First-principles data

Ta2LaKO6 in #65, F on the O site (site 1 of 3), 1 of 18 replaced by PBEsol => N(E) within ~0.4 eV of EF 0.295 states/eV per atom
VHfN2 in #187, (11-20) surface, slab thickness = 8.9 Å by r²SCAN => E_surf 2.15 J/m²